DFT results

| crystal | method | remark | result |
|---|---|---|---|
| Si0.5Ta0.5O1.93N0.21/4H-SiC interface | r2SCAN with hybrid band edges | a learned potential made the glass; this method failed a lab check: barrier for electrons | conduction band offset (CBO, barrier for electrons) 0.927 eV |
| Sn(100) on SrF2(110) (fluorite structure) | r2SCAN+rVV10 with HSE06 band edges | - | n-type barrier height 3.85 eV |
| lithium deposited on beryllium telluride (001) | r2SCAN with HSE06 band edges | this method failed a lab check: a barrier's change between two contacts on one III–V crystal; this method failed a lab check: a barrier's change between two nitrides or other such compounds on Si or Ge | n-type barrier height 0.480 eV; p-type barrier height 1.93 eV |
| cubic calcium(111)/monoclinic Zn3Mo2O9(001) interface | r2SCAN+rVV10 with HSE06 band edges | this method failed a lab check: a barrier's change between two metals on one substrate | n-type barrier height 0.595 eV; p-type barrier height 3.81 eV |
| Td-WTe2(001)/ferroelectric orthorhombic hafnium oxide (110) interface | r2SCAN+rVV10 with HSE06 band edges | this method failed a lab check: a barrier's change between two metals on one substrate | n-type barrier height 3.52 eV; p-type barrier height 2.52 eV |
| orthorhombic copper germanium telluride (010)/hexagonal cadmium sulfide (11-20) interface | r2SCAN+rVV10 with HSE06 band edges | this method failed a lab check: a barrier's change between two metals on one substrate | n-type barrier height 0.397 eV; p-type barrier height 1.79 eV |
| calcium fluoride (111)/potassium(110) interface | r2SCAN+rVV10 with HSE06 band edges | - | n-type barrier height 1.67 eV |
| Ni2Si on GaP(001) | r2SCAN with HSE06 band edges | this method failed a lab check: a barrier's change between two contacts on one III–V crystal; this method failed a lab check: a barrier's change between two nitrides or other such compounds on Si or Ge | n-type barrier height 1.27 eV; p-type barrier height 0.967 eV |
| P63/mmc NiSb(10-10) on P63/mmc BN(0001) | r2SCAN+rVV10 with HSE06 band edges | this method failed a lab check: a barrier's change between two metals on one substrate | n-type barrier height 3.25 eV; p-type barrier height 2.27 eV |
| cubic ruthenium aluminide (110)/trigonal SrMg2As2(10-11) interface | r2SCAN+rVV10 with HSE06 band edges | this method failed a lab check: a barrier's change between two metals on one substrate | n-type barrier height 0.535 eV; p-type barrier height 1.32 eV |
| fcc silver(100)/trigonal SrZn2P2(0001) interface | r2SCAN+rVV10 with HSE06 band edges | this method failed a lab check: a barrier's change between two metals on one substrate | n-type barrier height 0.605 eV; p-type barrier height 0.840 eV |
| single-layer indium monoselenide contacted by 1T-TaS2 | r2SCAN+rVV10 with HSE06 band edges | this method failed a lab check: a barrier's change between two contacts, against spectra | n-type barrier height 1.05 eV; p-type barrier height 1.36 eV |